Simulation summary

## atomic iodine adsorbed on the Rh(111) surface with 1.9 preadsorbed acetylacetonate ligands per nm², 1.57 nm² cell, acac: acetylacetonate
rev-vdW-DF2 results
remark: this method missed its lab check on clean surfaces; the clean surface's cell may differ in width
E_ads − E_ads(clean surface), positive if weaker: 0.02 eV

## adsorbed Ru(CO)5 on Ru(0001) with preadsorbed CO at 7.5 per nm², 1.59 nm² surface supercell
RPBE//rev-vdW-DF2 results
remark: the same calculation in rev-vdW-DF2 missed its lab check on clean surfaces; a ligand is bound by another atom than usual; an adsorbed state may be short-lived; it may split as it lands
E_ads − E_ads(clean surface), positive if weaker: 2.17 eV

## Mo(PhEt)2 adsorbed on Mo(321) precovered with 9.0 NH per nm², 1.67 nm² cell, PhEt: ethylbenzene
rev-vdW-DF2 results
remark: this method missed its lab check on clean surfaces; an adsorbate's ring lies on the surface, and has nearly left its metal; the search may have missed a lower arrangement of the layer; it binds differently on the clean surface
E_ads − E_ads(clean surface), positive if weaker: 5.06 eV

## MoO2Cl adsorbed on Si-terminated Mo3Si(110) precovered with 17.7 Si per nm², 1.35 nm² cell
RPBE//rev-vdW-DF2 results
remark: the same calculation in rev-vdW-DF2 missed its lab check on clean surfaces; the search may have missed a lower arrangement of the layer; the clean surface was searched harder than the layer
E_ads − E_ads(clean surface), positive if weaker: 0.65 eV